Within RPA@PBEsol//r²SCAN+rVV10, Hf(NMe2)4 adsorbed on amorphous Si3N4 with 4.3 NH2 and 4.3 NH per nm² (coverage 0.86 per nm², intact) (remark: not checked against measurements; one small patch, and a learned potential made the glass; the surface is metastable, as it has a lower form; a bond of the surface opens) is found to have an E_ads (negative for stable adsorption) of -1.32 eV.

FE Hf0.5Zr0.5O2(001) (Pca2_1) between Si-terminated CoSi2(001) plates with no voltage across them (cation-ordered alloy, 12 cation planes thick, fluorite-structured CoSi2 coherently strained to the film, sharp interfaces, no domain walls, polarization with respect to cubic fluorite) was studied in r²SCAN+rVV10 (remark: not checked against measurements; the electrode is strained by up to 5.1%), where its out-of-plane polarization P_z of the film's central structure, evaluated at zero field with cubic fluorite as the reference equals 55.0 μC/cm2, its electric displacement field at the center of the film equals 54.9 μC/cm2 and its out-of-plane lattice strain in the center of the film relative to bulk under the same in-plane strain equals 0.0 %.

gas-phase fragmentation of the CH2SH⁻ anion to CH2⁻ and neutral SH (parent molecule: sulfanylmethyl radical) was studied in ωB97M-V//ωB97X-D3(BJ) (remark: not checked against measurements), where its dissociation energy (T = 0 K) equals 3.76 eV.

Within RPBE//r²SCAN+rVV10, the etch reaction AgCl(s) + 2 PMe3(g) → AgCl(PMe3)2(g) of AgCl (bulk) in Fm-3m (remark: only r2SCAN+rVV10 has a lab check's verdict) is found to have an overall reaction energy per atom removed of -0.80 eV.

Interstitial Si in alpha-Al2O3 in R-3c (charge +4, no free-carrier scattering, 1e20 defects/cm³) was studied in HSE06 (partly with r²SCAN force constants) + T-matrix and Boltzmann transport (remark: the same calculation in r2SCAN missed its lab check on dopants that give free carriers; the defect's scattering is probably a little low), where its mean inverse phonon lifetime at 2 THz from defect-induced force-constant changes alone equals 3.0 ns⁻¹, its mean inverse phonon lifetime at 3 THz from defect-induced force-constant changes alone equals 15 ns⁻¹, its mean inverse phonon lifetime at 4 THz from defect-induced force-constant changes alone equals 48 ns⁻¹, its mean inverse phonon lifetime at 6 THz from defect-induced force-constant changes alone equals 310 ns⁻¹, its mean inverse phonon lifetime at 8 THz from defect-induced force-constant changes alone equals 260 ns⁻¹ and its mean inverse phonon lifetime at 12 THz from defect-induced force-constant changes alone equals 290 ns⁻¹.

V_O in argutite (GeO2) (charge +2, atom: Ge with 5 O at 1.77 to 1.87 Å, 2.1 Å from the defect) was studied in DFT-r2SCAN, where its Ge Bader charge q (ground state) equals 2.51 e and its Δq_Bader(Ge) relative to the pristine bulk equals -0.07 e.

An O atom (bonded to 2 In, 1 Ga and 1 Zn; 2.79 Å from the defect) at an O vacancy holding two H (charge 0; as two H on metals; the missing O was bonded to 2 In and 2 Zn; nearest metals Zn at 1.9 Å, In at 2.2 Å, Zn at 2.5 Å, In at 2.5 Å and Zn at 3.0 Å) in amorphous In-Ga-Zn oxide (In:Ga:Zn = 3:1:1) was studied in DFT-r2SCAN (remark: not checked against measurements; a learned potential made the glass; with the core hole its sign may differ), where its initial-state oxygen 1s core-electron binding energy minus its mean value in the film without defects equals 0.75 eV and its initial-state chemical shift of the O 1s XPS binding energy from the same atom's defect-free value equals 0.34 eV.

Within DFT (LDA), a rutile TiO2 supercell (8 formula units) containing 1 oxygen vacancy and 1 Ba substituting for Ti (most stable configuration found, cell and ions fully relaxed, Cm symmetry, ideal rutile axes (a ≤ b)) (remark: the same calculation in r2SCAN+rVV10 missed its lab check; the rutile cell is partly reconstructed; undoped rutile TiO2 comes out much too soft) is found to have a soft-mode frequency along the a axis of 238 cm⁻¹, a frequency of the soft mode polarized along b of 238 cm⁻¹, a polar soft-mode frequency ω_SM along c of 213 cm⁻¹, a relative contribution of the soft mode to the lattice dielectric constant along a of 0.15, a relative contribution of the soft mode to the lattice dielectric constant along b of 0.15 and a fractional soft-mode contribution to ε_ion along c of 0.17.

Within r²SCAN+rVV10, a 4-atom Ru cluster on Si(111), with one CH3 on each top Si atom (lowest heaped or upright form) is found to have a closest Ru···Ru contact within the cluster of 2.21 Å, a closest contact with a surface H atom of 2.10 Å, a Bader net charge on the supported cluster (positive = electron-deficient) of 0.05 e, a total Hirshfeld spin moment of the cluster of 0.1 μ_B and a cluster–support adhesion energy, E_adh (gas-phase cluster fixed in the adsorbed geometry as reference, positive for binding) of 1.15 eV.

MoO2Cl2 adsorbed on H-passivated 4H-SiC(0001) with one H atom per top-layer Si (slab cell with a surface area of 0.98 nm²) was studied in HSE06-D3(BJ)//r²SCAN+rVV10 (remark: not checked against measurements; on the hexagonally stacked one of this polytype's two terraces), where its adsorption energy for molecular (undissociated) adsorption, negative if favourable equals -0.49 eV.

Within harmonic transition-state theory on RPBE//rev-vdW-DF2, CHNH2* → NH2* + CH* on Mo(321) is found to have a lg(k_fwd/s⁻¹) at 200 °C of 7.4, a lg(k_fwd/s⁻¹) at 300 °C of 8.5, a lg(k_fwd/s⁻¹) at 400 °C of 9.2 and a base-10 logarithm of the per-site reverse rate constant in s⁻¹ at 300 °C and unit coverages of -6.0.

the gas-phase ion-pair formation e⁻ + MgCp(NHMe) → MgCp⁻ + NHMe⁺ (rearranged) + e⁻ was studied in B2GP-PLYP-D3(BJ)//ωB97X-D3(BJ) (remark: not checked against measurements), where its thermodynamic threshold (T = 0 K) equals 8.16 eV.

Within PBEsol + Boltzmann transport, the Si-terminated (001) surface of MnP-type NiSi with one C adatom per supercell ((Ni) subsurface layer 0.59 Å below the top layer as cut, in-plane cell area 103 Å²) (remark: the same calculation in r2SCAN missed its lab check on pure metals; the bare face reconstructs in this cell) is found to have a complement of the specularity parameter, 1 - p (0 for specular scattering) of 0.638, a Δρ·d per surface, thick-film limit, averaged over current directions of 11.07 μΩ cm nm, a one surface's contribution to (ρ − ρ_0)d in a thick film with current along [010] of 14.53 μΩ cm nm, a one surface's contribution to (ρ − ρ_0)d in a thick film with current along [100] of 7.61 μΩ cm nm, a σ_d (diffuse scattering, per defect) of 22.3 Å² and a defect contribution to resistivity times film thickness, relative to the clean surface and normalized to 1 defect/nm² of 3.87 μΩ cm nm.

Within DFT-r2SCAN, the recoil ejection of SiF3 from the surface of Si0.5Ge0.5(100)-(2×1), with one H on each dimer atom, then modified (H replaced by F: 6.5 per nm²) (SiF3 recoiling as a unit along the outward normal, bound to the surface by 1 Si–Ge bond, its Si initially 0.98 Å below the uppermost atom, 1.22 nm² supercell at 0 K) (remark: Bader's method divides the host's own bonds unreliably) is found to have an atoms-in-molecules (AIM) charge on the kicked Si before the impulse of 2.53 e and a mean Bader charge ⟨q_Ge⟩ of its bonding partners before the recoil of -0.15 e.

Within DFT-r2SCAN, an O atom (bonded to 1 In, 1 Ga and 2 Zn; 3.41 Å from the defect) at an O vacancy holding two H (charge +2; as one H on metal and a hydroxyl; the missing O was bonded to 1 In, 2 Ga and 1 Zn; nearest metals Zn at 1.8 Å, In at 2.0 Å, Ga at 2.4 Å, Ga at 2.8 Å and Ga at 3.2 Å) in a-InGaZnO (In:Ga:Zn = 1:2:1) (remark: such values missed their lab check; a learned potential made the glass; includes a lasting rearrangement of the glass) is found to have a ¹⁷O QCC (C_Q) of 3.38 MHz and an asymmetry η_Q of the quadrupole coupling tensor of 0.10.

Within ωB97M-V//ωB97X-D3(BJ), the removal of one oxygen atom from an isolated NbO2 molecule to leave NbO (remark: not checked against measurements) is found to have a D_0 of 6.37 eV.

tetragonal Hf0.5Zr0.5O2:Si (P42/nmc, Si at 6.25% of cations) (zero external stress, random alloy modelled by one Hf15Zr15Si2O64 SQS) was studied in DFT (LDA) (remark: the same calculation in r2SCAN+rVV10 missed its lab check; the tetragonal cell is distorted, and is tetragonal only on average; the cell is held, and may deform if free; functionals disagree widely), where its mean static relative permittivity at constant strain equals 58.8, its ε_min^S (static, smallest principal value) equals 20.8, its intermediate principal value of the clamped static dielectric tensor equals 42.2 and its highest principal component of the static clamped-strain permittivity equals 113.5.

MoF6* → MoF5* + F* on the Si-terminated (10-11) surface of hexagonal MoSi2 was studied in r²SCAN+rVV10//rev-vdW-DF2 (remark: this method puts whole depositions too far uphill; the surface itself rearranges), where its energy of reaction with all species adsorbed separately equals -0.95 eV.

The band of the N-C stretch of C bonded to two C and N (mixed with the skeletal bend at C bonded to two C and N; C-C stretch of CH bonded to two C; one mode per cell) at the reacting site after the step aniline → NHPh* + H* (aniline dissociates at a bond to H) on clean Cu(111) surface (A_cell = 0.9 nm²) was studied in rev-vdW-DF2 (remark: not checked against measurements; the product may have lower forms), where its I_IR per cell (E ⊥ surface) equals 1.5 km/mol.

One H2O molecule in amorphous SiO_x (x = 1.75) in a supercell of composition Si40O70 (in the ring of 8 Si and 7 O forming one cell's limiting constriction, whose centre lies 2.43 Å from the nearest atom of the undistorted network, shortest contact 1.85 Å for H···O) was studied in transition-state theory on r²SCAN+rVV10 (remark: not checked against measurements; the glass is a bond-switching model; uncertain by an order of magnitude or more; a real film may be far more permeable), where its log10 of that cell's dilute-gas permeability in mol/(m s Pa) at 200 °C equals -15.5, its log10 of that cell's dilute-gas permeability in mol/(m s Pa) at 400 °C equals -15.3 and its log10 of that cell's dilute-gas permeability in mol/(m s Pa) at 900 °C equals -15.0.

Sb_Ga in corundum-type Ga2O3 (direction-averaged, at a neutral defect density of 1e20 cm^-3) was studied in r²SCAN + T-matrix and Boltzmann transport (remark: this method missed its lab check), where its lattice thermal conductivity κ_L at 300 K for a boundary mean free path of 20 nm equals 5.38 W/(m K), its lattice thermal conductivity κ_L at 300 K for a boundary mean free path of 100 nm equals 8.00 W/(m K) and its lattice thermal conductivity κ_L at 300 K for a boundary mean free path of 1000 nm equals 11.6 W/(m K).

hexagonal LaRh3B2 in #191 (DFT-r2SCAN optimised crystal structure) was studied in HSE06 + Boltzmann transport with a constant mean free path (remark: not checked against measurements), where its orbital contribution to the transverse MR ratio (3-axis avg., B·λ = 100 T·nm) equals 0.77 %, its orbital contribution to the transverse MR ratio (3-axis avg., B·λ = 1000 T·nm) equals 34 %, its orbital Δρ_∥/ρ_0 averaged over three axes at Bℓ = 100 T·nm equals 0.35 % and its orbital Δρ_∥/ρ_0 averaged over three axes at Bℓ = 1000 T·nm equals 9.9 %.

vacant O site in amorphous In–Ga–Zn oxide (In:Ga:Zn = 5:1:6) (electron chemical potential at the CBM, ½O2 as the reservoir) was studied in DFT-r2SCAN (remark: a learned potential made the glass; not checked against measurements), where its σ over samples of min E_f + E_m (long-range), charge +2 equals 0.27 eV.

The reaction MoOCl4* + H2 → MoHCl4(OH)* on OH-terminated amorphous Ta2O5 (4.7 groups/nm²) after MoCl5 chemisorption to give MoCl4* and Cl* (optimized product with one O lost from the surface to Mo) (cell footprint 1.27 nm², gas pressure set to 10 Pa) was studied in transition-state theory on r²SCAN+rVV10 (remark: not checked against measurements; a higher saddle may lie on the way; one patch of a glass that a learned potential made; the precursor's own reaction is doubtful; the product can fall back, so it assumes a further step that takes 1 s; the reference surface relaxed to a lower form; the slab has a lower form; with estimated vibrations), where its base-10 logarithm of the per-site net rate in s⁻¹ at 150 °C, assuming no competing reactions equals -22.0, its base-10 logarithm of the per-site net rate in s⁻¹ at 250 °C, assuming no competing reactions equals -20.1, its base-10 logarithm of the per-site net rate in s⁻¹ at 350 °C, assuming no competing reactions equals -18.7 and its base-10 logarithm of the per-site net rate in s⁻¹ at 450 °C, assuming no competing reactions equals -17.8.